crystal	symmetry	method	remark	top zone-centre optical mode [cm^-1]
monoclinic SrLaO4	Cm, no. 8	PBEsol	doubtful: a missing or small moment may come from starting with too little spin, or none; without LO-TO splitting	1022